Relaxed structures from a DFT study of the gas-phase ligand exchange MoO2(acac)2 + Zn(C2H5)2 → MoO2(C2H5)(acac) + Zn(C2H5)(acac); acac: acetylacetonate

They can include metastable forms and fragments. Learned potentials proposed many of the starting structures.

A free molecule (7 C, 12 H, 1 Mo and 4 O atoms, singlet), relaxed in ωB97X-D3(BJ):
24
pbc="F F F"
Mo 1.262 -1.17 0.656
C 0.145 -1.473 2.447
H 0.151 -0.529 3.013
H 0.732 -2.216 3.012
C -1.271 -1.974 2.185
H -1.828 -2.124 3.126
H -1.26 -2.935 1.646
H -1.847 -1.254 1.581
C -1.589 2.244 0.336
H -1.171 2.79 1.196
H -2.453 1.67 0.704
H -1.918 2.957 -0.431
C -0.552 1.283 -0.179
O -0.131 0.433 0.675
C -0.101 1.355 -1.503
H -0.506 2.117 -2.167
C 0.886 0.486 -1.976
C 1.414 0.59 -3.378
H 0.928 1.393 -3.947
H 1.264 -0.373 -3.889
H 2.5 0.771 -3.336
O 1.405 -0.442 -1.268
O 1.181 -2.777 0.19
O 2.762 -0.823 1.309

The products' complex (14 C, 24 H, 1 Mo, 6 O and 1 Zn atoms, singlet), relaxed in ωB97X-D3(BJ):
46
pbc="F F F"
Mo -1.69 -0.768 0.384
C 0.762 2.627 0.234
H -0.229 2.822 0.673
H 0.663 2.692 -0.859
H 1.464 3.388 0.597
C 1.185 1.23 0.616
O 0.584 0.274 -0.005
C 2.134 1.064 1.622
H 2.544 1.967 2.074
C 2.554 -0.182 2.168
C 3.42 -0.174 3.407
H 3.795 0.827 3.658
H 4.261 -0.869 3.268
H 2.817 -0.552 4.249
O 2.249 -1.317 1.718
C -0.657 -0.577 -3.837
H -0.595 0.17 -4.639
H -1.297 -1.414 -4.154
H 0.342 -0.993 -3.633
C -1.197 0.002 -2.562
O -1.334 -0.847 -1.607
C -1.538 1.346 -2.455
H -1.435 1.987 -3.329
C -2.102 1.876 -1.278
C -2.621 3.289 -1.258
H -3.703 3.261 -1.056
H -2.44 3.817 -2.203
H -2.15 3.838 -0.428
O -2.228 1.228 -0.195
O -3.229 -1.361 0.579
O -0.624 -2.051 0.783
Zn 1.294 -1.677 0
C 1.839 -2.715 -1.587
H 2.79 -3.236 -1.38
H 2.07 -2.015 -2.412
C 0.778 -3.73 -2.04
H 0.575 -4.477 -1.254
H -0.186 -3.243 -2.258
H 1.079 -4.288 -2.946
C -1.546 0.286 2.237
H -2.491 0.843 2.325
H -0.734 1.022 2.172
C -1.334 -0.658 3.421
H -1.364 -0.104 4.375
H -2.112 -1.437 3.465
H -0.362 -1.17 3.349

The reactants' complex (14 C, 24 H, 1 Mo, 6 O and 1 Zn atoms, singlet), relaxed in ωB97X-D3(BJ):
46
pbc="F F F"
Mo -1.246 1.461 -0.433
C -0.851 -1.501 -3.779
H -1.261 -0.906 -4.61
H -1.126 -2.555 -3.911
H 0.244 -1.393 -3.811
C -1.352 -0.928 -2.48
O -1.049 0.276 -2.25
C -2.135 -1.721 -1.607
H -2.369 -2.745 -1.896
C -2.714 -1.211 -0.453
C -3.688 -2.013 0.359
H -3.35 -2.035 1.405
H -4.665 -1.505 0.337
H -3.798 -3.036 -0.022
O -2.504 -0.022 0.004
C 2.396 2.882 -2.272
H 1.838 3.229 -3.155
H 2.544 3.751 -1.612
H 3.372 2.483 -2.577
C 1.571 1.864 -1.537
O 0.392 2.285 -1.217
C 2.085 0.613 -1.226
H 3.096 0.378 -1.554
C 1.416 -0.307 -0.384
C 2.109 -1.561 0.072
H 1.438 -2.42 -0.079
H 2.29 -1.476 1.155
H 3.065 -1.728 -0.441
O 0.249 -0.12 0.061
O -2.321 2.525 -1.127
O -1.084 1.979 1.164
Zn 0.28 0.51 2.56
C 1.978 1.521 2.481
H 2.691 0.991 1.82
H 2.446 1.485 3.482
C 1.863 2.984 2.029
H 1.423 3.071 1.023
H 1.206 3.565 2.698
H 2.84 3.502 2.006
C -1.09 -0.811 3.081
H -2.069 -0.46 2.708
H -1.183 -0.839 4.182
C -0.807 -2.229 2.559
H -0.741 -2.249 1.457
H -1.579 -2.965 2.852
H 0.154 -2.621 2.937
